First-principles data

According to MS0, a Zn atom occupying a Ni lattice site (site 5 of 6) in Ni15Sn4Sb in P4/mmm (6.67% Zn substitution) (remark: doubtful: the average over energy may be far from the value at the Fermi level itself, and can even change the other way) has a density of electronic states g(E) within roughly 0.4 eV on either side of the Fermi level of 0.679 states/eV per atom.
According to DFT (PBEsol), a neutral Au-on-Pd antisite in Ca4Pd2Au in R-3m (28-atom cell) has a density of electronic states g(E) within roughly 0.4 eV on either side of the Fermi level of 0.536 states/eV per atom.
At the rev-vdW-DF2 level, an Ag atom occupying a Ti lattice site (site 1 of 2) in HfZrTi2Si8 in Pm (site fraction 1/4) shows a density of electronic states g(E) within roughly 0.4 eV on either side of the Fermi level of 0.275 states/eV per atom.
At the BEEF-vdW level, Ti substituting for Zr in Sc2ZrN3 in P-3m1 (1 in 4) shows a density of electronic states g(E) within roughly 0.4 eV on either side of the Fermi level of 0.211 states/eV per atom.
At the DFT (PBEsol) level, a P atom occupying an O lattice site (5-fold site) in perovskite YTiO3 in Pnma (site fraction 1/24) (remark: doubtful: the moment doesn't fit the electron count, so bands are partly filled on this k-mesh) shows a density of electronic states g(E) within roughly 0.4 eV on either side of the Fermi level of 0.429 states/eV per atom, a spin polarization near the Fermi level of 51.88 %, a net spin magnetic moment per cell of 6.71 μB and a highest spin moment of any atom of 0.661 μB.
At the DFT (PBEsol) level, an Al atom occupying a Pt lattice site in TaPt2 in I4/mmm (site fraction 1/18) (remark: doubtful: the average over energy may be far from the value at the Fermi level itself, and can even change the other way) shows a density of electronic states g(E) within roughly 0.4 eV on either side of the Fermi level of 0.391 states/eV per atom.
At the DFT (PBEsol) level, a neutral Al-on-Pd antisite in Sr2PdAl in R3m (supercell size: 28 atoms) (remark: doubtful) shows a density of electronic states g(E) within roughly 0.4 eV on either side of the Fermi level of 0.833 states/eV per atom.
At the r²SCAN+SOC level, Ti2PdN in P63/mmc shows a density of electronic states g(E) within roughly 0.4 eV on either side of the Fermi level of 0.723 states/eV per atom.
According to mBEEF, ordered Zr3Ga0.5Al0.5 in P-6m2 has a density of electronic states g(E) within roughly 0.4 eV on either side of the Fermi level of 0.851 states/eV per atom.
According to LDA (VWN), ScRhPt2 in P4/mmm has a density of electronic states g(E) within roughly 0.4 eV on either side of the Fermi level of 0.806 states/eV per atom.
At the r2SCAN meta-GGA level, MgPd4In3 in I4/mmm shows a density of electronic states g(E) within roughly 0.4 eV on either side of the Fermi level of 0.327 states/eV per atom.
At the AM05 level, YPtPdIn in P-3m1 shows a density of electronic states g(E) within roughly 0.4 eV on either side of the Fermi level of 0.522 states/eV per atom.